transition-state theory on optB88-vdW//r2SCAN+rVV10 predicts that tricarbonyl(trimethylenemethane)ruthenium adsorbed on a full inhibitor layer of butylphosphonic acid (bound by BuPO3H2 + H* → PC4H10O3* + H2; 5.1 per nm²) on Si(100)-2×1:H, with a single H on every dimer atom (1.18 nm² periodic slab model) (remark: not checked against measurements; with estimated vibrations) has a decadic logarithm of the molecular desorption rate constant in s⁻¹ at 150 °C of 10.3, a decadic logarithm of the molecular desorption rate constant in s⁻¹ at 250 °C of 11.7 and a decadic logarithm of the molecular desorption rate constant in s⁻¹ at 350 °C of 12.6.
r2SCAN+rVV10 gives the reaction BH3(g) → BH2* + H* (dissociative adsorption; BH2 goes to the Sn atom and H to the Ge atom) at the two atoms of one dimer (bare Ge and bare Sn) on unpassivated, adsorbate-free Ge(001) surface, 2×1 (2.56 nm² simulation cell) (remark: the adsorbed state is at another site) a ΔZPE‡ (transition state minus adsorbed state) of -0.05 eV and a zero-point energy correction to the adsorption energy before reaction of 0.08 eV.
HSE06 + transition-state theory with a kT/h prefactor gives an O vacancy near the interface of SiO₂ on a Si₀.₇₅Ge₀.₂₅(001) layer strained to the Si lattice (0.9 Å into the Si0.75Ge0.25 from interface 1, total charge 0, reaction: Si-Si + HF → Si-F + H-Si) (remark: one path at one site in one model; not checked against measurements) a zero-point-corrected log10 of the reverse reaction rate in s⁻¹ at 125 °C of -17.1 and a zero-point-corrected log10 of the reverse reaction rate in s⁻¹ at 400 °C of -4.6.
transition-state theory on RPBE//r2SCAN+rVV10 gives the reaction Ga (adatom) + Al (top layer) → Ga (top layer) + Al (adatom) (an adatom's exchange into the top layer) on clean AlN(10-10) (1.23 nm² cell) (remark: not checked against measurements) a log10 of the rate coefficient for crossing the barrier, in s⁻¹, at 1100 °C of 3.6, a log10 of the rate coefficient for crossing the barrier, in s⁻¹, at 1350 °C of 4.9 and a log10 of the rate coefficient for crossing the barrier, in s⁻¹, at 1600 °C of 5.9.
HSE06 (partly with r2SCAN force constants) + T-matrix and Boltzmann transport gives substitutional N on the O site (NO) in ZnO (charge state -1, free-carrier scattering neglected, defect concentration 1 × 10²⁰ cm⁻³, directionally averaged) (remark: the same calculation in r2SCAN missed its lab check on dopants that give free carriers) a κ_lat at room temperature with the defects modeled as pure mass disorder of 54.1 W m⁻¹ K⁻¹.
transition-state theory on HSE06-D3(BJ)//r2SCAN+rVV10 predicts that MoO2Cl2 adsorbed on a full inhibitor layer of butylphosphonic acid (bound by BuPO3H2 + OH* → PC4H10O3* + H2O; 3.4 per nm²) on amorphous SiO₂ with 4.1 OH/nm² (at a gas pressure of 10 Pa, in a 1.45 nm² simulation cell) (remark: not checked against measurements; one patch of a glass that a learned potential made; the slab has a lower form; with estimated vibrations) has a log10(θ) at adsorption-desorption equilibrium for the intact molecule, 400 °C, reactions ignored of -7.4.
B2GP-PLYP-D3(BJ)//ωB97X-D3(BJ) predicts that the gas-phase dissociation SiMe3(OAc) → SiMe3 + OAc (remark: not checked against measurements) has a 0 K bond dissociation energy of 5.24 eV.
PBEsol (partly with r2SCAN force constants) + T-matrix and Boltzmann transport gives substitutional O on the N site (ON) in β-Si₃N₄ (P6₃/m) (RTA solution at T = 300 K, free-carrier scattering omitted, 1x10^20 defects per cm^3 at threefold-axis N sites (2c), net charge +1 each) (remark: the same calculation in r2SCAN missed its lab check on dopants that give free carriers; the defect's scattering is probably a little low; this method makes the pure crystal's conductivity far too high) a frequency up to which the spectral thermal conductivity integrates to 50% of κ_lat of 4.7 THz and a phonon MFP at 50% thermal conductivity accumulation of 230 nm.
r2SCAN+rVV10 predicts that the reaction Si-N + H2 → Si-H + H-N of one molecule with one Si-N bond in a-SiBCN containing 8 at.% H (Si₂₈B₂₄N₅₄C₈H₁₀ cell) (for a single typical 1.77 Å bond, target Si 4-fold coordinated by N, leaving N attached to 1 B and 2 Si at 110° and 130° to the bond) (remark: the glass is a bond-switching model; other bonds change too; this glass's gap and easiest reactions may be those of defects; the attacked bond doesn't fully break) has a ΔZPE of reaction (vs. free molecule + bare glass) of 0.37 eV.
ωB97X-D3(BJ) gives gaseous Mo(O2CH)⁺ (quintet, cation of: (formato)molybdenum) a zero point energy (ZPE) of 0.650 eV, a smallest harmonic wavenumber of 302 cm^-1 and a maximum harmonic wavenumber ν̃_max of 3174 cm^-1.
PBE0-D3(BJ)//ωB97X-D3(BJ) gives the gas-phase dissociative ionization e⁻ + SbH2Ph → SbHPh⁺ + H + 2 e⁻ (remark: not checked against measurements) a thermochemical onset at 0 K of 10.02 eV.
RPBE//rev-vdW-DF2 gives NO adsorbed on Al/Ir-terminated IrAl(110) (remark: the same calculation in rev-vdW-DF2 missed its lab check on binding energies) a ΔG_ads (harmonic approximation, 200 °C, 10 Pa) of -0.38 eV, a ΔG_ads (harmonic approximation, 300 °C, 10 Pa) of -0.14 eV and a ΔG_ads (harmonic approximation, 400 °C, 10 Pa) of 0.09 eV.
LAK on r2SCAN geometries predicts that an In atom (bonded to 5 O; 3.42 Å from the defect) at interstitial H (charge -1; as a hydroxyl; nearest metals Ga at 2.2 Å, In at 2.6 Å, In at 2.6 Å, Zn at 2.9 Å and In at 3.4 Å) in amorphous InGaZnO4 (cooled at 270 K/ps) (remark: such values missed their lab check, which had only other elements; a learned potential made the glass; it may ionize in a larger cell; metals trap two of the electrons, and in HSE06 such forms are almost never as stable as charge +1) has a C_Q(¹¹⁵In) of 170 MHz.
LAK on r2SCAN geometries gives an O atom (bonded to 1 In and 3 Zn; 3.83 Å from the defect) at an O vacancy (charge +2; the missing O was bonded to 1 In and 3 Zn; nearest metals Zn at 2.0 Å, Zn at 2.0 Å, Zn at 2.3 Å, In at 2.4 Å and In at 3.3 Å) in amorphous indium gallium zinc oxide with an atomic ratio of In:Ga:Zn = 1:1:2 (remark: such values missed their lab check; a learned potential made the glass; includes a lasting rearrangement of the glass) an oxygen-17 quadrupolar coupling C_Q of 2.04 MHz.
TASK predicts that V2GaC (P63/mmc) (remark: not checked against measurements) has a resistivity–mean free path product for transport along a, constant-λ approximation of 9.91 ×10⁻¹⁶ Ω m², a ρ₀λ product along c (constant mean free path approximation) of 18.7 ×10⁻¹⁶ Ω m² and a (ρ₀λ)_avg, average over transport directions, constant mean free path of 11.8 ×10⁻¹⁶ Ω m².
RPBE predicts that adsorbed AsH₃ on bare Rh(111) (undissociated, 1.01 molecules/nm²) (remark: at best metastable, as a reacted form is lower in r2SCAN+rVV10) has a length of the shortest adsorbate-to-surface As-Rh bond of 2.39 Å.